Crystal	Symmetry	Theory	Remark	Formation energy [eV per atom]
SnGeC6	P3m1	DFT (PBEsol)	-	1.2
ZnCd2Al2Te6	P1	r2SCAN+SOC	doubtful: it includes the strain energy of another functional's geometry	-0.5
CsRbH2	R3m	optB88-vdW	-	-0.3
KAgSe	Cmcm	DFT (PBEsol)	-	-0.6